DFT results

## ilmenite LiNbO3, Pd-for-Li substitution (Pd_Li), 1-in-8 replacement
mBEEF results
remark: doubtful: it includes the strain energy of another functional's geometry
substitution energy: 5.20 eV

## Co2WSi2 (I4/mmm), Ti substituting for W, 1 in 5
HSE12s results
remark: doubtful: the average over energy may be far from the value at the Fermi level itself, and can even change the other way
density of states N(E) averaged over approximately E_F ± 0.4 eV: 0.259 states/eV per atom

## Mg2Rh3Ge2 (R-3m)
WC results
density of states N(E) averaged over approximately E_F ± 0.2 eV: 0.472 states/eV per atom

## Li2ScMnS4 (P2/m), Cd substituting for Sc, 1 in 4
HSE06 results
substitution energy: 5.22 eV

## Cu2Al2SeTe3 (No. 5)
PBEsol results
G_H: 26.22 GPa
Young's modulus E in the Hill approximation: 68.81 GPa
isotropic Poisson ratio (VRH): 0.312

## AuCuAl2Te4 (C2)
vdW-DF3-opt2 results
theoretical band gap E_g: 0.74 eV

## InGa5Sb6 (P3m1), neutral Ga vacancy (site 5 of 5), 36-atom cell, from the pure elements
r2SCAN+D4 results
remark: doubtful
energy of formation: 2.26 eV

## Ba2PN3(001) surface (No. 2), thickness t = 6.3 Å
PBEsol results
electron affinity (EA): 0.79 eV